| formula | symmetry | system | measured | functional | remark | result |
|---|---|---|---|---|---|---|
| orthorhombic CdSnSCl2 | Cmcm | - | CdSnSCl2 (orthorhombic): band gap = 2.87 eV | rVV10 | - | calculated band gap 2.21 eV |
| trigonal TiAl | P3m1 | Nb_Ti center (site 1 of 5), 1 in 20 | - | HSE12s | - | electronic DOS in a window of about ±0.4 eV centered on the Fermi energy 0.658 states/eV per atom |
| orthorhombic Ti2Pt3 | Cmcm | (001) surface plane, 9.2 Å film | - | GGA-PBEsol | - | γ_surf 1.78 J/m2 |
| hexagonal Ag2V3S6Te | P-62m | (10-10) surface plane, 14.1 Å film | - | GGA-PBEsol | - | electronic DOS in a window of about ±0.2 eV centered on the Fermi energy 0.334 states/eV per atom |
| Ca2PN3 | Cmce | - | - | HISS | - | calculated Eg^dir 4.608 eV |
| InGeI3 | Cmcm | Pb substituting for In, 1 in 6 | - | HSEsol | doubtful | total spin moment per cell 1 Bohr magnetons |
| MnP-type PdGe | Pnma | (110) surface, 4.5 Å film | - | r²SCAN | - | average distance from each atom to its closest neighbor 2.443 Å; distance between the top and bottom atomic planes of the slab 3.701 Å; separation of the closest pair of atoms 2.399 Å |
| triclinic GaAlSTeSe | P1 | - | - | GGA-PBEsol | doubtful | electron effective mass 0.39 mₑ |
| triclinic Ca3Zr3Te3SO17 | P1 | - | - | HSE | - | lattice parameter a 7.190 Å; length of lattice vector b 7.470 Å; c lattice constant 7.651 Å |
| Cd4FeOSe4 | I-4 | (100) surface, 13.6 Å film | - | r²SCAN | doubtful | electronic DOS in a window of about ±0.2 eV centered on the Fermi energy 0.167 states/eV per atom |
| Ba4In2Te3Se5 | P1 | - | - | r²SCAN | doubtful: the cell and its end members may not have kept one structure | excess enthalpy over a mechanical mixture of P21/m Ba2InTe4 and P21/m Ba2InSe4 12.70 meV per atom |
| rhombohedral Y2CrFe | R3m | - | - | DFT-LDA | - | electronic DOS in a window of about ±0.4 eV centered on the Fermi energy 1.200 states/eV per atom |
| A15 Mo3Pt | - | Pd_Mo center, 4.17% Pd | - | r²SCAN | - | lattice parameter a 4.985 Å; avg. dopant–NN distance (14 neighbors) 2.888 Å; ΔV_atom/V_atom 0.040 % |
| orthorhombic WInO4 | Pmmm | - | - | r²SCAN | - | V/N 12.3 Å^3/atom |
| NbPd | - | (101) thin film, about 9 Å thick ({111} on the underlying cubic axes) | - | r²SCAN | - | calculated band gap 0.00 eV |
| Cr3CN | Cmcm | - | - | r²SCAN | - | formation enthalpy -0.16 eV atom⁻¹ |
| orthorhombic Pd8AuSn2 | Immm | neutral Vac_Pd center (next to 2 Au, 8 Pd and 2 Sn), 33-atom cell, from the pure elements | - | GGA-PBEsol | - | formation energy 1.18 eV |
| monoclinic Cd2SnBr6 | C2/m | neutral Vac_Br center (next to 1 Cd and 2 Sn), 36-atom cell, from the pure elements | - | rVV10 | - | formation energy 2.82 eV |
| orthorhombic MoP2 | Cmc2_1 | Au_Mo center, 1 in 12 | - | HSE | - | electronic DOS in a window of about ±0.4 eV centered on the Fermi energy 0.120 states/eV per atom |
| trigonal YHf2N3 | P-3m1 | - | - | GGA-PBEsol | - | c33 437.3 GPa; c44 188.8 GPa; isotropic Poisson ratio (VRH) 0.219; vL (polycrystal) 6.492 km s⁻¹; polycrystalline shear wave velocity 3.894 km s⁻¹; θD^el 557.2 K |
| orthorhombic TiV2C2 | Immm | N_C center, 25% N | - | DFT-LDA | - | electronic DOS in a window of about ±0.4 eV centered on the Fermi energy 0.426 states/eV per atom |
| CdI2-type SiS2 | - | - | - | DD-r²SCANH | - | calculated widest band gap in the vicinity of the Fermi level 2.606 eV; calculated energy of the lowest unoccupied state relative to the highest occupied state 2.606 eV |
| hexagonal ZrZn3 | P6_3/mmc | neutral Vac_Zr center, 24-atom cell, Zn-rich | - | r²SCAN+SOC | - | formation energy 0.97 eV |
| tetragonal SrPdZnGa2 | I-4m2 | (100) surface plane, 6.6 Å film | - | PET-OMat-S (machine-learned potential) | - | γ_surf 0.74 J/m2 |